Simulation summary

r²SCAN+rVV10 run on CsGaS₂-mC16 finished: bulk modulus = 19 GPa